Calculated properties

* bare Ru(0001) versus methylated amorphous SiO2 (a model of SiOCH), with 2.8 Si-CH3 and 1.4 OH per nm², initial uptake of tricarbonyl(trimethylenemethane)ruthenium after the inhibitor bis(dimethylamino)dimethylsilane (100 Pa; a full layer wherever it stays), precursor partial pressure 10 Pa: transition-state theory on r2SCAN+rVV10 (no better than guessing on published processes) (remark: this method missed its lab check on sticking probabilities; first steps on ideal surfaces, not a film's selectivity; one patch of a glass that a learned potential made; the slab may have a lower form; this approach missed its lab check on selectivity; uptake on Ru(0001) may be too high; uptake on SiOCH may be too high) log10 of the uptake rate ratio of Ru(0001) to SiOCH at 250 °C 10.6, log10 of the uptake rate ratio of Ru(0001) to SiOCH at 350 °C 8.8